crystal  symmetry  case  functional  remark  result
CaAuAl  P-62m  (10-10) surface, 12.3 Å film  PBEsol  -  electronic density of states near the Fermi level (within about 0.2 eV) 0.565 states/eV per atom
NbCu2  I4/mmm  (100) surface, 5.4 Å film  LDA  -  electronic density of states near the Fermi level (within about 0.2 eV) 1.369 states/eV per atom
Mg$_3$AgCu$_2$  P4/mmm, #123  (110) slab, film 4.4 angstroms in thickness  r²SCAN  doubtful  electronic density of states near the Fermi level (within about 0.2 eV) 0.462 states/eV per atom
Y$_3$RhGa$_3$Sn$_2$  -  (10-10)-oriented film, around 12 Å in thickness, indices relative to the ordered structure's axes, outermost Sn exchanged for Pb  r²SCAN  -  electronic density of states near the Fermi level (within about 0.2 eV) 0.528 states/eV per atom
Ni$_8$Al  I4/mmm, #139  (001) slab, film 7.0 angstroms in thickness  LDA  -  electronic density of states near the Fermi level (within about 0.2 eV) 1.705 states/eV per atom; spin polarization near the Fermi level -59.21 %; largest local spin magnetic moment μ$_{spin}$ 0.475 μB
La3Ni2N3P2  I4/mmm  (100) surface, 3.8 Å film  r²SCAN  -  electronic density of states near the Fermi level (within about 0.2 eV) 0.494 states/eV per atom
La$_6$PSb$_5$  C2/m, #12  (010) slab, film 20.3 angstroms in thickness  r²SCAN  -  electronic density of states near the Fermi level (within about 0.2 eV) 0.206 states/eV per atom
Y$_4$Sc$_3$  I4/mmm, #139  (101) slab, film 10.2 angstroms in thickness  PBEsol  -  electronic density of states near the Fermi level (within about 0.2 eV) 1.814 states/eV per atom
SrMg$_3$La$_2$  P4/mmm, #123  (101) slab, film 15.1 angstroms in thickness  r²SCAN  -  electronic density of states near the Fermi level (within about 0.2 eV) 1.029 states/eV per atom
BaRh$_2$Zn  R-3m, #166  (10-10) slab, film 7.7 angstroms in thickness  HSE06  -  electronic density of states near the Fermi level (within about 0.2 eV) 0.341 states/eV per atom
LaCoPdP$_2$  -  (110)-oriented film, thickness ≈ 8 Å, indexed as {100} in the underlying tetragonal cell  LDA (VWN)  -  electronic density of states near the Fermi level (within about 0.2 eV) 0.649 states/eV per atom
Ba$_3$Au  R-3m, #166  (11-20) slab, film 9.2 angstroms in thickness  HSE06  -  electronic density of states near the Fermi level (within about 0.2 eV) 1.111 states/eV per atom